* Mn2RhPt [P4/mmm]: r2SCAN meta-GGA ε″ (interband, 3 eV) 21, ε″ (interband, 5 eV) 5.8